{"formula": "MgPtIn₂", "sg": "Cmcm, No. 63", "xc": "DFT (r2SCAN)", "first-neighbor distance r(Pt–In) [angstrom]": 2.76, "first-neighbor distance r(Mg–Pt) [angstrom]": 2.80}
{"formula": "Cs₂CeYSe₄", "sg": "P-3m1, No. 164", "xc": "r2SCAN+rVV10", "first-neighbor distance r(Y–Se) [angstrom]": 2.91, "first-neighbor distance r(Ce–Se) [angstrom]": 2.98, "first-neighbor distance r(Cs–Se) [angstrom]": 3.58}
{"formula": "Cu₂HfS₃", "sg": "P2₁/m, No. 11", "xc": "DFT (r2SCAN)", "first-neighbor distance r(Cu–S) [angstrom]": 2.24, "first-neighbor distance r(Hf–S) [angstrom]": 2.52}
{"formula": "Zn3BeTe4", "sg": "P-43m", "xc": "r2SCAN+rVV10", "first-neighbor distance r(Be–Te) [angstrom]": 2.48, "first-neighbor distance r(Zn–Te) [angstrom]": 2.63}
{"formula": "Li₃InRh₂O₆", "sg": "C2/m, No. 12", "xc": "DFT (r2SCAN)", "first-neighbor distance r(Li–O) [angstrom]": 2.03, "first-neighbor distance r(Rh–O) [angstrom]": 2.07, "first-neighbor distance r(In–O) [angstrom]": 2.17}
{"formula": "AgSnTe₃", "sg": "C2/m, No. 12", "xc": "r2SCAN+rVV10", "first-neighbor distance r(Ag–Te) [angstrom]": 2.79, "first-neighbor distance r(Sn–Te) [angstrom]": 2.80, "NN Te–Te separation [angstrom]": 2.80}
{"formula": "Na₂CdThS₄", "sg": "P2/m, No. 10", "xc": "DFT (r2SCAN)", "first-neighbor distance r(Cd–S) [angstrom]": 2.75, "first-neighbor distance r(Th–S) [angstrom]": 2.77, "first-neighbor distance r(Na–S) [angstrom]": 2.85}
{"formula": "LaRhAs₂", "sg": "Cmcm, No. 63", "xc": "DFT (r2SCAN)", "first-neighbor distance r(Rh–As) [angstrom]": 2.44, "first-neighbor distance r(La–As) [angstrom]": 3.17}